CaBiO₃ (P2₁/c, #14), free carriers (electrons) / r2SCAN+SOC (remark: The undoped crystal's own electrons and holes change the coefficient by 10 μV/K or more up to 10¹⁸ per cm³ at 900 K, and the second set's often at heavier doping and lower temperature too. Those values hang on the gap, and on giving electrons and holes the same relaxation time. r2SCAN usually makes a gap too narrow. HSE06 gives these bands a gap of 1.44 eV) / thermopower at 600 K for a doping level of 1e+18 cm⁻³: -575 μV/K / thermopower at 600 K for a doping level of 1e+19 cm⁻³: -380 μV/K / thermopower at 600 K for a doping level of 1e+20 cm⁻³: -207 μV/K / thermopower at 600 K for a doping level of 1e+21 cm⁻³: -91 μV/K
CaMg₂SbAs (P3m1, #156), holes / r2SCAN+SOC (remark: The undoped crystal's own electrons and holes change the coefficient by 10 μV/K or more up to 10¹⁸ per cm³ at 900 K, and the second set's often at heavier doping and lower temperature too. Those values hang on the gap, and on giving electrons and holes the same relaxation time. r2SCAN usually makes a gap too narrow. HSE06 gives these bands a gap of 1.36 eV) / thermopower at 600 K for a doping level of 1e+18 cm⁻³: 534 μV/K / thermopower at 600 K for a doping level of 1e+19 cm⁻³: 340 μV/K / thermopower at 600 K for a doping level of 1e+20 cm⁻³: 167 μV/K / thermopower at 600 K for a doping level of 1e+21 cm⁻³: 55 μV/K
tetragonal yttrium oxyfluoride, holes / r2SCAN+SOC / thermopower at 600 K for a doping level of 1e+18 cm⁻³: 839 μV/K / thermopower at 600 K for a doping level of 1e+19 cm⁻³: 641 μV/K / thermopower at 600 K for a doping level of 1e+20 cm⁻³: 443 μV/K / thermopower at 600 K for a doping level of 1e+21 cm⁻³: 245 μV/K
Ruddlesden-Popper Sr₂HfO₄, holes / r2SCAN+SOC / thermopower at 600 K for a doping level of 1e+18 cm⁻³: 781 μV/K / thermopower at 600 K for a doping level of 1e+19 cm⁻³: 583 μV/K / thermopower at 600 K for a doping level of 1e+20 cm⁻³: 386 μV/K / thermopower at 600 K for a doping level of 1e+21 cm⁻³: 199 μV/K